DFT results

* elementary step CHCHCHCHCH* → CHCHCH* + C2H2* on NiSi(111) with mixed Ni/Si termination: rev-vdW-DF2 C···C distance in the TS, breaking bond 2.11 Å, TS imaginary mode frequency with a frozen slab (absolute value) 447 cm^-1, net atomic Bader charges summed over the adsorbate in the transition state -2.80 e, ZPE correction to the forward barrier -0.07 eV
* breakdown of CCCHCO already adsorbed on molybdenum (110) into CHCO* and C2*: rev-vdW-DF2 C···C distance in the TS, breaking bond 1.82 Å, TS imaginary mode frequency with a frozen slab (absolute value) 312 cm^-1, net atomic Bader charges summed over the adsorbate in the transition state -2.44 e, ZPE correction to the forward barrier -0.07 eV
* CH2C(C)CH2(a) → CH2CC(a) + CH2(a) at the Al-terminated RuAl(100) surface: rev-vdW-DF2 C···C distance in the TS, breaking bond 2.25 Å, TS imaginary mode frequency with a frozen slab (absolute value) 382 cm^-1, net atomic Bader charges summed over the adsorbate in the transition state -2.88 e, ZPE correction to the forward barrier -0.12 eV
* elementary step CHCHCC* → CHCHC* + C* on the Mo/N termination of β-Mo2N(001): rev-vdW-DF2 (remark: a much lower path may exist) C···C distance in the TS, breaking bond 1.86 Å, TS imaginary mode frequency with a frozen slab (absolute value) 160 cm^-1, net atomic Bader charges summed over the adsorbate in the transition state -1.66 e, ZPE correction to the forward barrier -0.03 eV
* breakdown of CH3CH already adsorbed on ruthenium (10-15) into CH3* and CH*: rev-vdW-DF2 C···C distance in the TS, breaking bond 1.96 Å, TS imaginary mode frequency with a frozen slab (absolute value) 520 cm^-1, net atomic Bader charges summed over the adsorbate in the transition state -0.47 e, ZPE correction to the forward barrier -0.08 eV
* reaction cyclo[CCHCHCHCH]* → CHCHCHCHC* on Si-terminated tetragonal MoSi2(112): rev-vdW-DF2 (remark: the barrier may be too low, as DFT didn't follow the whole path) C···C distance in the TS, breaking bond 2.12 Å, TS imaginary mode frequency with a frozen slab (absolute value) 232 cm^-1, net atomic Bader charges summed over the adsorbate in the transition state -2.24 e, ZPE correction to the forward barrier -0.08 eV
* the reaction C2H2* → 2 CH* on Rh(111) precovered with 15.9 Si per nm², 1.01 nm² cell: rev-vdW-DF2 C···C distance in the TS, breaking bond 2.04 Å, TS imaginary mode frequency with a frozen slab (absolute value) 485 cm^-1, net atomic Bader charges summed over the adsorbate in the transition state -2.66 e, ZPE correction to the forward barrier -0.07 eV
* C2* decomposition to 2 C* over tungsten (110): rev-vdW-DF2 C···C distance in the TS, breaking bond 2.04 Å, TS imaginary mode frequency with a frozen slab (absolute value) 431 cm^-1, net atomic Bader charges summed over the adsorbate in the transition state -1.94 e, ZPE correction to the forward barrier -0.08 eV
* reaction C6H6* → CHCHCHCHCHCH* on Co(0001): rev-vdW-DF2 C···C distance in the TS, breaking bond 2.01 Å, TS imaginary mode frequency with a frozen slab (absolute value) 363 cm^-1, net atomic Bader charges summed over the adsorbate in the transition state -0.80 e, ZPE correction to the forward barrier -0.07 eV
* dissociation of adsorbed CH2CC to adsorbed CH2 and C2 on N-terminated ε-TaN(10-11): rev-vdW-DF2 C···C distance in the TS, breaking bond 2.32 Å, TS imaginary mode frequency with a frozen slab (absolute value) 211 cm^-1, net atomic Bader charges summed over the adsorbate in the transition state -1.82 e, ZPE correction to the forward barrier -0.08 eV
* reaction cyclo[C(CCH2)CCHCHCH]* → cyclo[CCCHCHCH]* + CH2C* on Si-terminated NiSi2(111): rev-vdW-DF2 C···C distance in the TS, breaking bond 2.42 Å, TS imaginary mode frequency with a frozen slab (absolute value) 229 cm^-1, net atomic Bader charges summed over the adsorbate in the transition state -2.77 e, ZPE correction to the forward barrier -0.10 eV
* breakdown of CHCHCCCHC already adsorbed on iridium (211) into CHCHC* and CCHC*: rev-vdW-DF2 C···C distance in the TS, breaking bond 2.09 Å, TS imaginary mode frequency with a frozen slab (absolute value) 359 cm^-1, net atomic Bader charges summed over the adsorbate in the transition state -0.97 e, ZPE correction to the forward barrier -0.05 eV